DFT results

Task: estimate the DFT (r2SCAN) result for CsClO₄ (P4/nmm).
Answer: heat of formation -0.73 eV atom⁻¹
Measurements on CsClO4 (Pnma) find a formation enthalpy of -443.1 kJ/mol (298 K).

Task: estimate the DFT (r2SCAN) result for the lithium gold arsenide Li₂AuAs (F4̄3m).
Answer: V/N 15.3 Å³/atom